evGW0@r²SCAN run on Y2Ge2O7 [C2/m], +2% biaxial strain in the (001) plane, other dimensions held finished: calculated Eg = 6.57 eV